Simulation summary

We ran HSE06 on r2SCAN geometries on AlN (hexagonal, P63mc) with 6.25% S occupancy on the N site (3.0×10²¹ cm⁻³) (periodic array of neutral dopants, at the undoped r2SCAN lattice, no spin-orbit coupling) (remark: not checked against measurements; one dopant per cell can't show mixed charge states) and found that its number of free carriers per dopant in the host's bands is 0.00.